Calculated properties

[DFT-r2SCAN] monoclinic ZnNaRbP2O7 (space group P2_1/c): elongation of the equilibrium morphology = 1.47, equilibrium crystal shape (ECS) flatness = 1.04, percentage of total facet area from the dominant form in the equilibrium morphology = 28 %, area-weighted mean surface energy from the Wulff construction = 0.556 J/m^2, formation energy at a particle size of 5 nm = -2.305 eV per atom, particle sphericity from the Wulff construction = 0.90